Computed values

Formula	Symmetry	System	Functional	Remark	Binding energy of interstitial C to the vacancy (positive if they attract, without zero-point energy) [eV]	Binding energy of interstitial C to the vacancy (positive if they attract, with zero-point energy from r2SCAN) [eV]
MoP	P-6m2	C trapped at a vacancy of P, C next to 6 Mo	RPBE on rescaled r2SCAN geometries	not checked against measurements	4.34	4.36